DFT results

| crystal | case | method | remark | result |
|---|---|---|---|---|
| slab model of the orthorhombic Pca21 HfO₂ (010) surface (free-standing, 6 cation layers) | polar axis: c, biaxial strain: +3%, adsorbates: none | r2SCAN+rVV10 | not checked against measurements; it may have no barrier to the lower form; only metastable | specific surface energy (mean of both faces, relative to the equally strained crystal) 2.15 J m⁻²; energy with respect to strain-free monoclinic bulk (P21/c) 743.6 meV per cation; ΔE above the lowest-energy configuration found for the same film 55 meV per cation; magnitude of the vacuum potential step across the slab 0.00 eV |
| monoclinic (P21/c) Hf0.25Zr0.75O2 with Y on 12.5% of the cation sites and compensating vacancies on 3.12% of the O sites | stress-free, one quasi-random Zr21Hf7Y4O62 cell | r²SCAN | not checked against measurements | shortest axis of the pseudocubic unit cell 5.189 angstrom; b_pc (a_pc ≤ b_pc ≤ c_pc) 5.230 angstrom; long-axis lattice parameter of the pseudocubic cell 5.345 angstrom |